Simulation summary

## orthorhombic PtSi in Pnma, structure type MnP, lattice parameters b < a < c, [001] tensile test under uniaxial stress conditions
r2SCAN results
remark: in r2SCAN the structure is unstable, or nearly so, even before it's strained
length of the most stretched Pt–Pt bond at 11.2% tensile strain: 3.159 Å
length of the most stretched Pt–Pt bond at 12.5% tensile strain: 3.209 Å
length of the most stretched Pt–Pt bond at 13.1% tensile strain: 3.245 Å